First-principles data

strontium hafnium niobium oxide (Sr2HfNbO6) (space group #123)
functional: PBE
remark: doubtful: it includes the strain energy of another functional's geometry
ΔE_f: -3.24 eV per atom

Sc2InGaN4 (space group Cmmm)
functional: r2SCAN+rVV10
volume per atom: 11.3 A^3/atom

Pb3Si5C4 (space group #156), at p = 12 GPa
functional: PBEsol
volume per atom: 15.2 A^3/atom

calcium magnesium zirconium phosphide (CaMgZr2P4) (space group #123)
functional: PBEsol
electronic density of states near the Fermi level (within about 0.2 eV): 0.276 states/eV per atom

Ge4S2SeTe (space group Pm), +1% biaxial strain in the (001) plane
functional: HSE06@PBE
theoretical band-gap energy: 1.24 eV

zirconium titanium silicide (ZrTiSi2) (space group #26), -0.5% uniaxial deformation along [001]
functional: PBEsol
lattice constant a: 3.707 Å
unit-cell edge length b: 5.143 Å
c: 6.706 Å
ρ: 5.071 g/cm3
average nearest-neighbor distance: 2.528 Å
shortest Si–neighbor distance in the first coordination shell: 2.421 Å

rhombohedral BaTiO3, +0.8% uniaxial deformation along [0001]
functional: PBE
remark: doubtful
m_h* (harmonic average over directions): 1.796 mₑ

AlIn2GaAs4 (space group P-42m)
functional: r²SCAN
lattice constant a: 5.875 Å
c: 5.912 Å
ρ: 5.095 g/cm3
average nearest-neighbor distance: 2.514 Å
shortest Al–neighbor distance in the first coordination shell: 2.477 Å
longest Al–X distance (X = first-shell neighbor): 2.477 Å

niobium tungsten sulfide (NbW3S8) (space group #187), biaxially strained by +2.4% in the (0001) plane
functional: LDA
remark: doubtful: the average over energy may be far from the value at the Fermi level itself, and can even change the other way
electronic density of states near the Fermi level (within about 0.4 eV): 0.193 states/eV per atom

HfTi5N6 (space group P2/m), -1.2% biaxial strain in the (001) plane
functional: GFN1-xTB (tight binding)
volume per atom: 9.1 A^3/atom

trigonal Se
functional: revPBE+D3(BJ)
frequency of the lowest Γ-point optical mode (negative values denote imaginary frequencies): 134.8 cm-1

chromium nitride (CrN) (space group #139), (001) biaxial strain, ε_∥ = +2.4%, ε_⊥ = 0
functional: PW91
remark: doubtful
electronic density of states near the Fermi level (within about 0.4 eV): 0.514 states/eV per atom

hafnium zirconium carbide (HfZrC2) (space group #123), +0.5% uniaxial deformation along [001]
functional: PBE
average transverse strain: -0.089 %

Si2GeN4 (space group #11), biaxially strained by +1.2% in the (100) plane
functional: PBEsol
m_h* (harmonic average over directions): 1.103 mₑ
E_strained − E_unstrained: 4.144 meV/atom
average in-plane stress (σ_xx + σ_yy)/2 (tensile > 0): 5.079 GPa

B6N5As (space group #8)
functional: PBEsol
volume per atom: 7.0 A^3/atom

magnetite (Fe3O4) (space group Fd-3m)
functional: PBEsol
remark: doubtful
electronic density of states near the Fermi level (within about 0.4 eV): 0.469 states/eV per atom